Crystal  Space group  Functional  Drude plasma energy ħΩ_p [eV]  Root-mean-square Fermi velocity [×10⁵ m/s]  ρ0 × λ [×10⁻¹⁶ Ω m²]  Lowest Drude plasma frequency [eV]  Maximum plasma frequency [eV]  Resistivity scaling figure of merit ρλ for the best axis [×10⁻¹⁶ Ω m²]
Mo2PdPt3  Pmm2  r²SCAN  5.54  5.30  9.12  3.96  7.26  5.56
BaCaRu2Ge2  P4mm  r²SCAN  1.90  2.76  40.0  1.85  1.92  38.6